HISS gives the (11-20) surface of HgZn3S4 [P3m1] (7.7 Å film) a computed band-gap energy of 3.3 eV.
r²SCAN+SOC gives GaInS<sub>2</sub>Se [Cm] a computed band-gap energy of 0.8 eV.
LAK gives a 2D sheet of ordered BiSbS<sub>1.5</sub>Te<sub>1.5</sub> an E<sub>vac</sub> − E<sub>CBM</sub> of 4.3 eV.
DFT-PBEsol gives Co<sub>La</sub><sup>×</sup> in Sn<sub>2</sub>Al<sub>3</sub>CoLa<sub>3</sub> [P31m] (27-atom supercell) a DOS near E<sub>F</sub> (about ±0.4 eV) of 0.637 states/eV per atom, an electron spin polarization in an energy window around E<sub>F</sub> of -11.08 %, a net spin magnetisation per cell of 1.942 μB and a maximum spin magnetic moment on a single atom of 1.478 μB.
HSE03 predicts that LaPt4Au8 [I4/mmm] has a DOS near E<sub>F</sub> (about ±0.4 eV) of 0.334 states/eV per atom, a polycrystalline shear modulus in the Voigt-Reuss-Hill approximation of 38.91 GPa, a polycrystalline Young's modulus (Hill) of 107.0 GPa, a single-crystal elastic constant C11 of 237.4 GPa, a single-crystal elastic constant C12 of 93.64 GPa and a single-crystal elastic constant C13 of 112.4 GPa.
r²SCAN+SOC predicts that V<sub>Ba</sub><sup>×</sup> in Pd<sub>3</sub>Ba<sub>4</sub> [I-43d] (Ba-rich case, periodic cell with 28 atoms) (remark: doubtful: it includes the strain energy of another functional's geometry) has an E<sub>f</sub> of 1.7 eV.
DFT-HSE06 gives V<sub>Sc</sub><sup>×</sup> (site 2 of 2) in Al<sub>2</sub>InSc<sub>3</sub>N<sub>6</sub> [C2/m] (36 atoms per supercell, pure elements as reference) (remark: doubtful: it includes the strain energy of another functional's geometry) an E<sub>f</sub> of 10.4 eV.
DFT-r2SCAN predicts that the (100) surface of Pt5Sn [C2/m] (12.5 Å film) has an avg. NN distance r<sub>NN</sub> of 2.707 Å, a film thickness (nucleus to nucleus) of 10.86 Å and a shortest interatomic distance of 2.676 Å.